DFT results

According to LAK with a full core hole on r2SCAN geometries, an O atom (neighbours Ga at 1.83 Å (which has 4 O), Zn at 1.93 Å (5 O), In at 2.25 Å (6 O)) in amorphous indium gallium zinc oxide with an atomic ratio of In:Ga:Zn = 2:1:1 (pristine structure from quench run 8, 1 eV line broadening, absolute energy scale set by the measured peak of ZnO) (remark: not checked against measurements; a learned potential made the glass) has a σ_peak (O K-edge absorption, 1st of 2 peaks) of 1.09 Mb and a σ_peak (O K-edge, 2nd of 2 peaks) of 0.46 Mb. According to B2GP-PLYP-D3(BJ)//ωB97X-D3(BJ), the gas-phase dissociation Zr(OMe)4(PH3) → Zr(OMe)3(PH3) + OCH3 (remark: not checked against measurements) has a dissociation energy at 0 K of 4.85 eV. At the optB88-vdW on rev-vdW-DF2 geometries level, an ordered monolayer of the carboxylic acid C9H18O2 (R-COOH → RCOO* + ½ H2, R = octyl) on clean rhodium (111) surface (Γ = 5.36 molecules nm⁻², 1/cell) (remark: this kind of calculation missed its lab check; such changes were mostly too negative; noisy by about 0.05 eV) shows a ΔWF upon coating of -1.71 eV. According to PBEsol on HSE06 geometries, O on N's site next to S on N's site in BN (F-43m) (charge +1, spin 1/2, about Cs symmetry, nucleus: B with 4 N at 1.55 to 1.58 Å, 2.3 Å from the atom with the most spin, mean of 2 alike) (remark: this charge is never the stable one) has an isotropic ¹¹B hyperfine coupling constant of 10.8 MHz, a ¹¹B anisotropic hyperfine constant b (A∥ = a + 2b) of -0.88 MHz, a CQ(¹¹B) of -0.38 MHz and a spin density integrated over the atom's Voronoi cell of 0.022 electrons. According to r2SCAN+rVV10, the etch step (*O)2SiF2 + HCl(g) → (*O)SiClF2 + *OH (HCl breaking the Si-O back bond; once the site has reacted with 1 HF) on a-SiO2 (1.4 free OH nm⁻²) (reacting Si: initial d(Si-F) = 1.58, 1.58 Å, d(Si-O) = 1.59, 1.61 Å, 1.59 Å bond broken, 1.45 nm² supercell) (remark: one patch of a glass that a learned potential made; one site of one small amorphous model; the surface is metastable, as it has a lower form) has a zero-point contribution to the activation barrier measured from the adsorbed reactant of 0.09 eV, a zero-point energy correction to the TS energy with respect to the isolated reactants of 0.15 eV, a ΔZPE for reactant adsorption of 0.05 eV and a ΔE_ZPE for forming the product from the separated reactants of 0.11 eV. At the r2SCAN+rVV10 level, the reaction GaCl3(g) → GaCl2* + Cl* (dissociative adsorption; GaCl2 goes to the Al atom and Cl to the N atom) at two bonded surface atoms (bare Al and bare N) on bare (11-20) face of AlN (lateral cell size 1.07 nm²) (remark: other bonds change too) shows a ZPE(product) − ZPE(separated reactants) of 0.00 eV. According to r2SCAN+rVV10, the reaction O-H* + Sn(OMe)4 → O-Sn(OMe)3* + MeOH (first ligand exchange) on hydroxylated β-Ga2O3(010) surface (5.8 terminal OH nm⁻², 5.8 bridging OH nm⁻²) (lateral cell area of 1.37 nm²) (remark: this method missed its lab check on barriers; a higher saddle may lie on the way; other bonds change too) has an Ea from the adsorbed state of 1.59 eV. At the r2SCAN level, interstitial B at the (211) twin boundary in C11b WSi2 (one solute atom per 0.85 nm²) (remark: not checked against measurements) shows a fracture-surface segregation energy, lowest over the sites of both surfaces, relative to interstitial solute in bulk WSi2 (negative = attractive) of -2.76 eV. According to TASK on r2SCAN geometries, cubic ZnS (F-43m) doped with In on 6.25% of the Zn sites (1.6×10²¹ cm⁻³) (without spin-orbit coupling, periodic arrangement of neutral dopant atoms, undoped bulk r2SCAN cell dimensions) (remark: not checked against measurements) has a ΔEV on doping (host-core aligned) of 0.026 eV, a spectral weight retained by the valence band edge of 96 %, an indium character of the valence band edge of 0.7 % and an exchange splitting of the valence band maximum (minority minus majority spin) of 0.032 eV. According to BEEF-vdW on rev-vdW-DF2 geometries, an ordered monolayer of the carboxylic acid C9H18O2 (R-COOH → RCOO* + ½ H2, R = octyl) on bare WC(0001), ending in W (Γ = 5.47 molecules nm⁻², 2/cell) (remark: not checked against measurements) has a ΔE_rxn per molecule (vs uncoated surface + gas, negative if favourable) of -2.00 eV and a WF of the uncoated surface of 5.09 eV. According to ωB97M-V/SMD//B3LYP-D4, the second transition state in the aqueous cleavage of the Si-N bond of Si(NH2)(OH)2-N(SiH3)2 (a cluster model of silicon nitride) by F⁻ with NH4⁺ (3 further explicit waters, etchant at 1 mol/L, its parts already together, associative path; at this point: Si-O forms and H transfer) has a bond order (Wiberg) of the Si–N linkage to the departing fragment of 0.66, an IAO atomic charge at the Si centre of 1.84 e, an IAO charge on the leaving N of -1.31 e and a WBI of the forming Si–O bond of 0.09. According to rev-vdW-DF2 on r2SCAN+rVV10 geometries, one Kr atom in a-Si:H (10% H, H12Si108 cell) (lowest-energy interstitial site of one cell, centre 2.48 Å from the nearest pristine host atom, shortest contact with the host Kr···H 2.69 Å) (remark: not checked against measurements; a learned potential made the glass) has a dissolution energy (referenced to the free gas, negative if favorable) of -0.13 eV.